PBEsol predicts that a neutral N interstitial in Ba2Sr2Pd (P4/mmm) (30-atom cell) has a density of electronic states g(E) within roughly 0.4 eV on either side of the Fermi level of 0.789 states/eV per atom.
HSE06 gives P substituting for S (P_S) in Al1 Cu2 In1 S1 Se3 (No. 1) (1 out of 4) a calculated widest gap in the density of states around EF of 1.298 eV and a calculated occupied-unoccupied gap of 0.000 eV.
r2SCAN+D3(BJ)-ATM gives Al1 Ga1 N1 P1 (110) (No. 26) (d_slab = 9.1 Å) a valence band maximum below the vacuum level of 5.5 eV.
LDA gives C3 Ge2 S3 Si1 Zn3 (No. 157) an E_form of -0.1 eV/atom.
LDA predicts that a neutral Zn vacancy (site 1 of 7) in HgZn7S7Te (Pm) (32-atom cell) (remark: doubtful) has a total spin moment per cell of 0.000 μB.
r2SCAN predicts that WCoNi2Si5 (P3m1) has a density of electronic states g(E) within roughly 0.2 eV on either side of the Fermi level of 0.265 states/eV per atom.
PBEsol gives N1 Ta3 Zn2 (No. 213) an atomic volume of 14 Å³/atom.
AM05 gives the neutral O self-interstitial (O_i) in Mn1 O6 Pt3 (No. 65) (30-atom supercell) (remark: not the ground state; doubtful: the moment doesn't fit the electron count, so bands are partly filled on this k-mesh) a total spin moment per cell of 14.51 μB and a max. atomic spin moment ms of 4.329 μB.